r2SCAN+rVV10 predicts that Pca2_1 HfO<sub>2</sub>:La with 6.25% La on the cation sublattice and 1.56% compensating plus 3.12% uncompensated V_O on the O sublattice (stress-free, one quasi-random Hf30La2O61 cell, single domain, axis 1 the long one and 3 along the polarization as counted from fluorite) has a clamped-ion piezoelectric constant e33 of 0.54 C/m2, an internal-strain contribution to the piezoelectric constant e33 of -2.12 C/m2 and a clamped-ion C33 of 423 GPa.
RPBE//rev-vdW-DF2 gives an adlayer of Me-amd on Al/Sc-terminated Al<sub>3</sub>Sc(111) (2.03 nm² cell, Me-amd: N,N'-dimethylacetamidinate) (remark: not checked against measurements; a forced packing, past saturation) a mean energy of formation per adspecies at a surface density of 4.4 nm⁻², relative to CH<sub>4</sub>(g), NH<sub>3</sub>(g) and H<sub>2</sub>(g) of 6.52 eV.
DFT (LDA) predicts that wurtzite AlN with Zn on 25% of the cation sites and Zr on 25% of the cation sites (stress-free, one quasi-random Al24Zn12Zr12N48 cell, uniform polarization reversal through the layered hexagonal structure) (remark: the same calculation in r2SCAN+rVV10 missed its lab check; real films switch at far lower fields) has a forward intrinsic coercive field (maximum-slope estimate from the switching path) of 12.5 MV/cm and a homogeneous-switching coercive field from the path's steepest slope, backward of 13.0 MV/cm.
ωB97M-V/C-PCM//B3LYP-D4 predicts that the aqueous cleavage of the Si-O bond of Si(OSi(OH)3)F2-OSi(OH)3 (a cluster model of SiO2) by F⁻ (3 further explicit waters, etchant at 1 mol/L, associative path) (remark: this method missed its lab check) has a ΔG‡ at 25 °C (maximum rise in G from the reactants or any prior minimum) of 56.5 kJ/mol and a log10(k<sub>Eyring</sub>/s⁻¹) per bond at 25 °C with 1 mol/L etchant of 2.9.
DFT-r2SCAN predicts that a free-standing 0.67 nm thick (111) film of Ir (Fm-3m) (3 atomic layers, 300 K, current along [1-21]) (remark: not checked against measurements) has a ballistic conductance per unit width at E − E<sub>F</sub> = -0.2 eV of 17.9 G₀/nm, a ballistic conductance per unit width at E − E<sub>F</sub> = -0.1 eV of 17.6 G₀/nm, a ballistic conductance per unit width at E − E<sub>F</sub> = +0.1 eV of 17.5 G₀/nm and a ballistic conductance per unit width at E − E<sub>F</sub> = +0.2 eV of 16.7 G₀/nm.
optB88-vdW//r2SCAN+rVV10 gives SiHCl3 adsorbed on Si(110), with one H on each top Si atom (1.25 nm² cell) (remark: not checked against measurements) an adsorption energy for molecular (undissociated) adsorption, negative if favourable of -0.41 eV.
r2SCAN+rVV10 gives AlMe3 adsorbed on bare amorphous InGaZnO4 (coverage 0.86 per nm², intact) (remark: one small patch, and a learned potential made the glass; at best metastable, as a reacted form is lower in r2SCAN+rVV10) a closest bonding distance of adsorbate C to surface In of 2.44 Å, a closest bonding distance of adsorbate Al to surface O of 1.80 Å, a largest adsorption-induced change in Al-C bond length of 0.154 Å and a largest adsorption-induced change in C-H bond length of 0.011 Å.
transition-state theory on rev-vdW-DF2//r2SCAN+rVV10 predicts that the reaction C4H10O3P* + H* → BuPO3H2 at a full inhibitor layer of butylphosphonic acid (bound by BuPO3H2 + OH* → PC4H10O3* + H2O; 5.4 per nm²) on amorphous Al2O3 with 7.2 OH per nm² (1.11 nm² cell) (remark: r2SCAN+rVV10 missed its lab check on layers' densities and losses; a higher saddle may lie on the way; one patch of a glass that a learned potential made; the slab has a lower form) has an Arrhenius parameter E<sub>a</sub> for the forward rate constant at 250 °C of 1.06 eV and a log10[k₊ (s⁻¹)] for the forward reaction at 250 °C of 2.8.
DFT-r2SCAN predicts that a defect pair of a substitutional tin impurity at the hafnium site and interstitial hydrogen (Sn<sub>Hf</sub>–H<sub>i</sub>) in baddeleyite-type HfO<sub>2</sub> (charge -1, C1 symmetry, local vibrational mode: the 2nd highest of 3) has a harmonic vibrational frequency of 1366 1/cm and an ω<sub>harm</sub> (defect H → D) of 985 1/cm.
transition-state theory on HSE06-D3(BJ)//r2SCAN+rVV10 gives the reaction O-H* + (O)2GaMe* → (O)3Ga* + CH4 (later ligand exchange; following O-H* + GaMe3 → O-GaMe2* + CH4 and then O-H* + O-GaMe2* → (O)2GaMe* + CH4; the grafted Ga is bonded to two O of the surface) on amorphous SiO<sub>2</sub> with 4.1 OH/nm² (1.45 nm² cell) (remark: r2SCAN+rVV10 missed its lab check on barriers; may be largely strain; one patch of a glass that a learned potential made) a lg(k/s⁻¹) at 100 °C of -18.4, a lg(k/s⁻¹) at 200 °C of -11.9, a lg(k/s⁻¹) at 300 °C of -7.7 and a lg(k/s⁻¹) at 400 °C of -4.8.
r2SCAN on HSE06 geometries predicts that an oxygen-site vacancy (V<sub>O</sub>) in rutile O<sub>2</sub>Ti (P4<sub>2</sub>/mnm) (charge 0, spin 1, about C1 symmetry, nucleus: O with 3 Ti at 1.88 to 2.03 Å, 2.03 Å from the atom with the most spin) has a Voronoi atomic spin population ρ of 0.009 electrons.
r2SCAN with semicore states gives an O atom (bonded to 2 In and 2 Zn at 1.96 to 2.22 Å) in amorphous In-Ga-Zn oxide (In:Ga:Zn = 4:2:3) (defect-free, quenched sample 2) (remark: such values missed their lab check; a learned potential made the glass) a C_Q (e²qQ/h) of ¹⁷O of -1.46 MHz.
harmonic transition-state theory on RPBE//rev-vdW-DF2 gives the reaction Me-amd* → CH3NC(CH3)NCH2* + H* on Ru(10-15) (Me-amd: N,N'-dimethylacetamidinate) a lg(k<sub>fwd</sub>/s⁻¹) at 200 °C of 5.5, a lg(k<sub>fwd</sub>/s⁻¹) at 300 °C of 6.8, a lg(k<sub>fwd</sub>/s⁻¹) at 400 °C of 7.7 and a log10 of the reverse rate constant in s⁻¹ at 300 °C, per site at unit coverages of 4.9.
rev-vdW-DF2//r2SCAN+rVV10 predicts that the reaction 1/2 H2(g) → H(surface) on platinum (111) surface, bare before adsorption, with 22.5 × 10¹⁴ H atoms/cm² adsorbed (0.80 nm² cell) (remark: r2SCAN+rVV10 missed its lab check; a rebuilt layer, which a real surface needn't reach; r2SCAN+rVV10's magnetism here may be an artefact) has a mean ΔE<sub>rxn</sub> from zero up to this coverage of -0.28 eV and a mean energy change of the reaction on going from 15.0 nm⁻² to this coverage of -0.07 eV.
scalar-relativistic r2SCAN predicts that an isolated pair of neutral He and Ca atoms (lowest electronic state found, positive if the Ca end is positive) has a dipole moment at a separation of 0.25 Å of 0.49 D, a dipole moment at a separation of 0.3 Å of 0.43 D, a dipole moment at a separation of 0.35 Å of 0.42 D, a dipole moment at a separation of 0.4 Å of 0.51 D, a dipole moment at a separation of 0.45 Å of 0.70 D and a dipole moment at a separation of 0.5 Å of 0.95 D.
DFT-r2SCAN predicts that B<sub>2</sub>Zr (P6/mmm) (AlB2-type structure, in shear on (10-11) along [-12-10], other stresses relaxed) has a min. Zr-B distance at max. stress (neighbors defined at zero strain) of 2.4 Å, a largest separation of initially neighbouring zirconium and boron atoms at the highest stress reached of 3.00 Å, a smallest boron–boron separation at maximum stress between atoms that were neighbours at zero strain of 1.68 Å and a maximum B-B distance at maximum stress among pairs that are neighbors at zero strain of 2.04 Å.
r2SCAN on r2SCAN+rVV10 geometries predicts that a Si atom (bonded to 4 O, and to Ni of the surface) of intact adsorbed Si(OEt)4 on clean NiAl(110) (coverage 1.08 per nm²) (remark: partly dissociated, with a bond stretched by over 18%) has a net Bader charge of the silicon atom in the ground state of 2.43 e, a Bader charge of Si with the core hole (hole charge included) of 2.09 e and an extra electrons in the adsorbate's Bader volumes with the core hole relative to the ground state (overestimate of charge transfer) of 0.96.
r2SCAN ΔSCF on r2SCAN+rVV10 geometries gives a C atom (bonded to 2 C and N, and to W of the surface) of intact adsorbed aniline on clean W(110) (coverage 0.88 per nm²) (remark: not checked against measurements) a core-level C 1s binding-energy shift (relative to C bonded to N and 2 C in gaseous aniline, after adding the adsorbate-free surface's work function) of -0.62 eV, an initial-state part of the C 1s shift (relative to C bonded to N and 2 C in gaseous aniline, after adding the adsorbate-free surface's work function) of 2.42 eV and a final-state (screening) part of the C 1s shift (relative to C bonded to N and 2 C in gaseous aniline, after adding the adsorbate-free surface's work function) of -3.04 eV.
harmonic transition-state theory on RPBE//rev-vdW-DF2 gives SiH<sub>2</sub>F* dissociation to SiHF* + H* at the (321) surface of molybdenum a lg(k<sub>fwd</sub>/s⁻¹) at 200 °C of 13.0, a lg(k<sub>fwd</sub>/s⁻¹) at 300 °C of 13.1, a lg(k<sub>fwd</sub>/s⁻¹) at 400 °C of 13.1 and a log10 of the reverse rate constant in s⁻¹ at 300 °C, per site at unit coverages of 9.0.
LAK on r2SCAN geometries gives an O atom (bonded to 1 Ga and 2 Zn; 2.48 Å from the defect) at interstitial H (charge +1; as a hydroxyl; nearest metals Zn at 2.3 Å, Zn at 2.4 Å, Zn at 2.5 Å, Zn at 2.8 Å and Zn at 3.2 Å) in amorphous Ga-Zn-O with Ga:Zn = 1:1 (remark: such values missed their lab check; a learned potential made the glass) a C_Q (e²qQ/h) of ¹⁷O of 3.92 MHz.
transition-state theory on rev-vdW-DF2//r2SCAN+rVV10 predicts that the etch step (*N)3Si(NH2) + HF(g) + HF(g) → (*N)2SiF(NH2) + *NH + HF(g) (HF breaking the Si-N back bond, with a second HF as the proton's relay) on amorphous Si3N4 with 4.3 NH2 and 4.3 NH per nm² (at a site where one Si atom starts bonded to N at 1.73, N at 1.73, N at 1.79, N at 1.79 Å, 1.16 nm² cell) (remark: r2SCAN+rVV10 missed its lab check on barriers; a higher saddle may lie on the way; its edge-sharing tetrahedra may be unusually reactive; one patch of a glass that a learned potential made; one site of one small amorphous model; the saddle may be that of another motion; the surface is metastable, as it has a lower form) has a log10 of the first-order rate constant in s⁻¹ for reaction of the adsorbed reactant at 25 °C of 0.8, a log10 of the first-order rate constant in s⁻¹ for reaction of the adsorbed reactant at 250 °C of 5.8 and a log10 of the first-order rate constant in s⁻¹ for reaction of the adsorbed reactant at 600 °C of 8.5.
DFT-HSE06 gives N on the S sublattice in 2D Janus MoSSe (2H, free-standing monolayer) (remark: a charge is only barely stable) a most positive stable charge state of 1 e and a lowest stable charge state of -1 e.
r2SCAN + SOC + Boltzmann transport gives Si<sub>3</sub>W<sub>5</sub> (I4/mcm) (remark: the same calculation in r2SCAN missed its lab check; the mean free path is too short for Boltzmann transport to be reliable) an electron mean free path λ along a at 295 K, from the ρλ product and the phonon-limited resistivity of 2.85 nm, an EMFP at 295 K, ∥ c (ρλ product / phonon-limited resistivity) of 2.52 nm, a current-weighted electron mean free path along the a axis at 295 K of 3.17 nm and an electron mean free path along [001], weighted by contribution to the current, at 295 K of 2.85 nm.
r2SCAN ΔSCF on r2SCAN+rVV10 geometries gives a C atom (in C5H9O2; bonded to H, O and 2 C) of reacted acetylacetone (enol) (turned into C5H9O2 (with H from the slab, on Si)) on Si0.5Ge0.5(100)-(2×1), with one H on each dimer atom (coverage 0.82 per nm²) (remark: not checked against measurements; one random arrangement of the alloy; other products may be lower) a C 1s CLS (ref. C in gas-phase acacH, bonded to O and 2 C, heavy-neighbour distances 1.31, 1.38 and 1.49 Å) of -1.92 eV, an initial-state part of the C 1s shift (relative to C bonded to O and 2 C in gaseous Hacac, 1.31, 1.38 and 1.49 Å from its heavy neighbours) of -0.43 eV and a final-state (screening) part of the C 1s shift (relative to C bonded to O and 2 C in gaseous Hacac, 1.31, 1.38 and 1.49 Å from its heavy neighbours) of -1.49 eV.